Calculated properties

Q: What does r2SCAN give for alpha-Y<sub>2</sub>NCl<sub>3</sub> (temperature: 300 K)?
A: The v<sub>median</sub> of heat carriers along the axis of largest κ is 2.3 km/s and the median relaxation time τ of the heat carriers in the direction of maximum thermal conductivity is 1.3 ps.

Q: What does r²SCAN+rVV10 give for AuAlSe<sub>2</sub> in P4<sub>2</sub>/m (temperature: 300 K)?
A: The v<sub>median</sub> of heat carriers along the axis of largest κ is 2.0 km/s and the median relaxation time τ of the heat carriers in the direction of maximum thermal conductivity is 11 ps.

Q: What does r²SCAN+U give for cobalt(II) metaphosphate (CoP<sub>2</sub>O<sub>6</sub>) in C2/c (temperature: 600 K)?
A: The v<sub>median</sub> of heat carriers along the axis of largest κ is 2.7 km/s and the median relaxation time τ of the heat carriers in the direction of maximum thermal conductivity is 0.65 ps.

Q: What does r²SCAN+rVV10 give for Tl2CaO2 in R-3m (at 300 K)?
A: The median heat-carrier speed in the least thermally conductive direction is 1.0 km/s and the median lifetime of heat-carrying phonons along the direction of lowest thermal conductivity is 42 ps.

Task: estimate the r²SCAN+rVV10 result for CaSnI<sub>4</sub> in C2/m (temperature: 300 K).
Answer: median heat-carrier speed in the least thermally conductive direction 0.74 km/s and median lifetime of heat-carrying phonons along the direction of lowest thermal conductivity 15 ps

Task: estimate the r2SCAN result for ordered Ba<sub>0.5</sub>Sr<sub>0.5</sub>ZnOTe in P3m1 (temperature: 300 K).
Answer: v<sub>median</sub> of heat carriers along the axis of largest κ 1.3 km/s and median relaxation time τ of the heat carriers in the direction of maximum thermal conductivity 12 ps

Task: estimate the r2SCAN result for Na<sub>2</sub>GeTeO<sub>6</sub> in P-31c (temperature: 300 K).
Answer: median heat-carrier speed in the least thermally conductive direction 2.1 km/s and median lifetime of heat-carrying phonons along the direction of lowest thermal conductivity 11 ps

Task: estimate the r2SCAN result for AcOCl in P4/nmm (at 600 K).
Answer: median heat-carrier speed in the least thermally conductive direction 1.4 km/s and median lifetime of heat-carrying phonons along the direction of lowest thermal conductivity 6.8 ps

Task: estimate the r²SCAN+U result for BaNi3FeO8 in C2/m (at 600 K).
Answer: median heat-carrier speed in the least thermally conductive direction 2.9 km/s and median lifetime of heat-carrying phonons along the direction of lowest thermal conductivity 12 ps

Task: estimate the r²SCAN+rVV10 result for CaY<sub>2</sub>Te<sub>4</sub> in P2/m (temperature: 300 K).
Answer: median heat-carrier speed in the least thermally conductive direction 1.0 km/s and median lifetime of heat-carrying phonons along the direction of lowest thermal conductivity 18 ps

Task: estimate the r²SCAN+U result for Cr(BF4)2 in C2/c (at 300 K).
Answer: v<sub>median</sub> of heat carriers along the axis of largest κ 1.8 km/s and median relaxation time τ of the heat carriers in the direction of maximum thermal conductivity 1.7 ps

Task: estimate the r²SCAN+rVV10 result for W3MoTe6Se2 in P-6m2 (at 600 K).
Answer: v<sub>median</sub> of heat carriers along the axis of largest κ 1.9 km/s and median relaxation time τ of the heat carriers in the direction of maximum thermal conductivity 24 ps

Q: What does r2SCAN give for LaMg<sub>2</sub>TaN<sub>4</sub> in Pmn2<sub>1</sub> (temperature: 300 K)?
A: The v<sub>median</sub> of heat carriers along the axis of largest κ is 2.6 km/s and the median relaxation time τ of the heat carriers in the direction of maximum thermal conductivity is 27 ps.

Task: estimate the r²SCAN+rVV10 result for bulk Janus 2H-molybdenum sulfoselenide (temperature: 300 K).
Answer: median heat-carrier speed in the least thermally conductive direction 1.5 km/s and median lifetime of heat-carrying phonons along the direction of lowest thermal conductivity 94 ps

Task: estimate the r²SCAN+U result for iron(III) selenite (Fe<sub>2</sub>(SeO<sub>3</sub>)<sub>3</sub>) in P6<sub>3</sub>/m (temperature: 600 K).
Answer: v<sub>median</sub> of heat carriers along the axis of largest κ 2.3 km/s and median relaxation time τ of the heat carriers in the direction of maximum thermal conductivity 4.6 ps

Task: estimate the r²SCAN+U result for BaCr(PO<sub>4</sub>)<sub>2</sub> in C2/m (temperature: 600 K).
Answer: v<sub>median</sub> of heat carriers along the axis of largest κ 2.3 km/s and median relaxation time τ of the heat carriers in the direction of maximum thermal conductivity 0.54 ps

Q: What does r²SCAN+rVV10 give for monoclinic arsenic(III) selenide in P2<sub>1</sub>/c (temperature: 600 K)?
A: The v<sub>median</sub> of heat carriers along the axis of largest κ is 1.3 km/s and the median relaxation time τ of the heat carriers in the direction of maximum thermal conductivity is 5.1 ps.

Q: What does r²SCAN+rVV10 give for InSe<sub>3</sub> in P1 (temperature: 300 K)?
A: The v<sub>median</sub> of heat carriers along the axis of largest κ is 1.2 km/s and the median relaxation time τ of the heat carriers in the direction of maximum thermal conductivity is 13 ps.

Task: estimate the r²SCAN+rVV10 result for ZrSnSe<sub>4</sub> in Imm2 (temperature: 300 K).
Answer: v<sub>median</sub> of heat carriers along the axis of largest κ 1.9 km/s and median relaxation time τ of the heat carriers in the direction of maximum thermal conductivity 13 ps

Q: What does r²SCAN+rVV10 give for Sc<sub>2</sub>GeBr<sub>2</sub> in R-3m (temperature: 600 K)?
A: The v<sub>median</sub> of heat carriers along the axis of largest κ is 1.9 km/s and the median relaxation time τ of the heat carriers in the direction of maximum thermal conductivity is 6.5 ps.

Task: estimate the r2SCAN result for Sr2ZnCoO2Se2 in P3m1 (at 600 K).
Answer: v<sub>median</sub> of heat carriers along the axis of largest κ 1.6 km/s and median relaxation time τ of the heat carriers in the direction of maximum thermal conductivity 4.0 ps

Task: estimate the r²SCAN+rVV10 result for Ba<sub>3</sub>In<sub>2</sub>As<sub>4</sub> in C2/m (temperature: 300 K).
Answer: v<sub>median</sub> of heat carriers along the axis of largest κ 1.1 km/s and median relaxation time τ of the heat carriers in the direction of maximum thermal conductivity 8.4 ps

Task: estimate the r²SCAN+rVV10 result for molybdenite (molybdenum(IV) sulfide) in P6<sub>3</sub>/mmc (temperature: 300 K).
Answer: median heat-carrier speed in the least thermally conductive direction 1.4 km/s and median lifetime of heat-carrying phonons along the direction of lowest thermal conductivity 46 ps

Q: What does r²SCAN+rVV10 give for ordered Hf<sub>0.5</sub>Zr<sub>0.5</sub>Se<sub>0.5</sub>S<sub>2.5</sub> in Pm (temperature: 300 K)?
A: The median heat-carrier speed in the least thermally conductive direction is 1.6 km/s and the median lifetime of heat-carrying phonons along the direction of lowest thermal conductivity is 74 ps.

Task: estimate the r²SCAN+rVV10 result for PtGeS<sub>3</sub> in C2/m (temperature: 600 K).
Answer: median heat-carrier speed in the least thermally conductive direction 0.90 km/s and median lifetime of heat-carrying phonons along the direction of lowest thermal conductivity 15 ps

Task: estimate the r2SCAN result for Nd2TiO5 in Pnma (at 300 K).
Answer: v<sub>median</sub> of heat carriers along the axis of largest κ 2.6 km/s and median relaxation time τ of the heat carriers in the direction of maximum thermal conductivity 14 ps

Task: estimate the r²SCAN+rVV10 result for ordered PtSe<sub>0.5</sub>S<sub>1.5</sub> in C2/m (temperature: 300 K).
Answer: v<sub>median</sub> of heat carriers along the axis of largest κ 2.4 km/s and median relaxation time τ of the heat carriers in the direction of maximum thermal conductivity 62 ps

Q: What does r²SCAN+rVV10 give for BiGa2AlSe6 in C2/c (at 300 K)?
A: The median heat-carrier speed in the least thermally conductive direction is 1.2 km/s and the median lifetime of heat-carrying phonons along the direction of lowest thermal conductivity is 38 ps.

Task: estimate the r2SCAN result for Ti<sub>2</sub>InN MAX phase (temperature: 300 K).
Answer: median heat-carrier speed in the least thermally conductive direction 2.7 km/s and median lifetime of heat-carrying phonons along the direction of lowest thermal conductivity 45 ps

Task: estimate the r2SCAN result for Er3CrS6 in Pnnm (at 300 K).
Answer: median heat-carrier speed in the least thermally conductive direction 1.6 km/s and median lifetime of heat-carrying phonons along the direction of lowest thermal conductivity 14 ps

Q: What does r²SCAN+U give for CaCr2O4 in Pmmn (at 600 K)?
A: The v<sub>median</sub> of heat carriers along the axis of largest κ is 3.6 km/s and the median relaxation time τ of the heat carriers in the direction of maximum thermal conductivity is 4.4 ps.

Task: estimate the r2SCAN result for Al<sub>5</sub>P<sub>3</sub>Se<sub>3</sub> in Pmm2 (temperature: 300 K).
Answer: median heat-carrier speed in the least thermally conductive direction 1.9 km/s and median lifetime of heat-carrying phonons along the direction of lowest thermal conductivity 55 ps